First-principles data

r2SCAN meta-GGA predicts that rhombohedral La-Sc-Cu compound LaScCu₂ in R-3m has a product of resistivity and electron mean free path along the least favourable axis of 26.5 ×10⁻¹⁶ Ω m². r2SCAN meta-GGA predicts that tetragonal Ti-Nb-Mn-Rh compound TiNbMnRh in P4mm has a product of resistivity and electron mean free path along the least favourable axis of 147 ×10⁻¹⁶ Ω m². r2SCAN meta-GGA gives orthorhombic As1 Ge1 Ir2 in Pmc2₁ a product of resistivity and electron mean free path along the least favourable axis of 53.0 ×10⁻¹⁶ Ω m². r2SCAN meta-GGA gives orthorhombic Zr-Zn-Al compound Zr₃Zn₂Al₃ in Cmcm a product of resistivity and electron mean free path along the least favourable axis of 29.4 ×10⁻¹⁶ Ω m². r2SCAN meta-GGA gives tetragonal Ba-Mg-Cu compound BaMgCu in I4/mmm a product of resistivity and electron mean free path along the least favourable axis of 28.2 ×10⁻¹⁶ Ω m². r2SCAN meta-GGA gives Ca5LaMg6 in Immm a product of resistivity and electron mean free path along the least favourable axis of 20.7 ×10⁻¹⁶ Ω m². r2SCAN meta-GGA predicts that tetragonal Ca-Pd-Al compound CaPdAl₃ in I4mm has a product of resistivity and electron mean free path along the least favourable axis of 12.4 ×10⁻¹⁶ Ω m². r2SCAN meta-GGA predicts that monoclinic Ni-Pt-Zn compound Ni₄Pt₃Zn in C2 has a product of resistivity and electron mean free path along the least favourable axis of 15.2 ×10⁻¹⁶ Ω m² and a transport spin polarization of 62 %. r2SCAN meta-GGA gives monoclinic ordered Y₂In₀.₅Ga₀.₅ in P2₁/m a product of resistivity and electron mean free path along the least favourable axis of 86.9 ×10⁻¹⁶ Ω m² and a transport spin polarization of -3 %. r2SCAN meta-GGA gives hexagonal ordered Zr₀.₅Ti₀.₅Sb₀.₅P₀.₅ in P-6m2 a product of resistivity and electron mean free path along the least favourable axis of 52.8 ×10⁻¹⁶ Ω m². r2SCAN meta-GGA predicts that orthorhombic Y-Ni-Zn compound Y₁₁Ni₄Zn₉ in Cmmm has a product of resistivity and electron mean free path along the least favourable axis of 38.3 ×10⁻¹⁶ Ω m². r2SCAN meta-GGA gives HfP in R3m a product of resistivity and electron mean free path along the least favourable axis of 97.1 ×10⁻¹⁶ Ω m².